First-principles data

* ordered Sn0.75Ge0.25O (Cm, monoclinic): LDA mean atomic volume 15.7 Å3/atom